With r2SCAN, we obtain for hexagonal Mn2Fe2GeP (space group #174) a calculated E_gap of 0.00 eV.
Calculations on trigonal Ba2C2O (space group #164) with HSE06 yield a calculated minimum direct band gap of 4.43 eV.
Calculations on rhombohedral ZrNBr (space group #166) with HSE06 yield a calculated E_gap of 2.43 eV.
With DD-RSH-CAM with spin-orbit coupling, we obtain for chalcopyrite-type ZnGeP2 a calculated E_gap of 1.88 eV. In the lab, it shows a band gap of 2.2 eV (chalcopyrite, 0 K, direct).